Simulation summary

Calculations on MnRb₃Br₇ in P4/mbm with r2SCAN+U+rVV10 yield a Curie temperature T_C of 36 K, a MFA critical temperature T_c of 85 K, a Weiss temperature θ_W of 85 K and a magnon bandwidth of 29 meV.
With r2SCAN, we obtain for K4Cu4OCl10 in C2/c a stiffness coefficient c46 of 0.5 GPa.
With r2SCAN, we obtain for Mg₂Ca₂Sr in P2₁/m a K_0 of 22 GPa.
With r2SCAN, we obtain for Mn₅Ge in Cmmm a 3d-projected electron count per Mn site in the occupied bands of 5.7, a normalized first moment of the occupied Mn 3d projected density of states about E_F of -2.93 eV, a 4s-projected electron count per Ge site in the occupied bands of 1.5, a normalized first moment of the occupied Ge 4s projected density of states about E_F of -9.52 eV, a 4p-projected electron count per Ge site in the occupied bands of 3.5 and a normalized first moment of the occupied Ge 4p projected density of states about E_F of -3.95 eV.
With r2SCAN+U+rVV10, we obtain for BaSn2VCl8 in P-1 a V-projected spin moment magnitude from a calculation with spin-orbit coupling of 2.47 μ_B.
With r2SCAN+U+rVV10, we obtain for VKCl₃ in P6₃/mmc an average spin moment per V atom including induced moments of 3 μ_B.
Calculations on Sr3CoTa2O9 in P-3m1 with r2SCAN+U yield an electron effective mass m* of 0.84 m0.
With r2SCAN+rVV10, we obtain for SnBaOTe in Pnma an electric field gradient V_zz at Ba of 6.97 ×10²¹ V/m², an electric field gradient asymmetry η at the barium nucleus of 0.84, a size of the Ba NMR quadrupolar coupling C_Q of 39.8 MHz, a highest ν_NQR(Ba) of 22.1 MHz, an electric field gradient V_zz at Sn of -29.3 ×10²¹ V/m² and an electric field gradient asymmetry η at the tin nucleus of 0.04.
With r2SCAN+rVV10, we obtain for RuLiCsCl₆ in P312 a magnetic moment of 0.22 μB/atom.
Calculations on PbB₂S₄ in Cccm with r2SCAN yield an energy separation between the two highest valence bands of 0.55 eV.
Calculations on ErNd₃Rb₄O₈ in R-3m with r2SCAN yield an enthalpy of formation of -2.83 eV/atom.
Calculations on Ru₂GdP₂ in I4/mmm with r2SCAN yield an imaginary part of the interband dielectric function at 3 eV of 12 and an imaginary part of the interband dielectric function at 5 eV of 11.